First-principles data

Cu2AgSn(11-20) slab (space group P63/mmc), slab: large; r²SCAN; energy of adsorption of H2O (r²SCAN meta-GGA): -0.36 eV; energy of adsorption of NH3 (r²SCAN meta-GGA): -0.68 eV; H2O adsorption energy minus NH3 adsorption energy with the r2SCAN meta-GGA functional: 0.322 eV
Ti4TaAl3 (space group P4/mmm); r²SCAN; ΔH_f: -0.34 eV atom⁻¹
RbTlS4 (space group P1); an optimally tuned hybrid (PBE-based); tuned fraction of short-range exact exchange: 29.9 %; spatial spread of the Wannier orbital on which the hybrid functional is tuned: 2.32 Å²
Al28C21P (space group R3), no spin; r²SCAN; volume per atom: 11.4 A^3/atom
Sc2Zr2N3(2 0 1) slab (space group C2/m); r²SCAN; surface energy: 2.06 J m⁻²
Ag8Hg16AuIn7Se32 (space group P1), (010) surface; r2SCAN+rVV10; surface energy: 0.32 J m⁻²
Bi3SbTe6 (space group P21/m), (001) surface; r2SCAN+rVV10; surface energy: 0.25 J m⁻²
Gd2S3-type Y2O3; HSE06; calculated bandgap energy: 4.27 eV [experimental value: Y2O3 (Ia-3): band gap = 5.6 eV (approximate value)]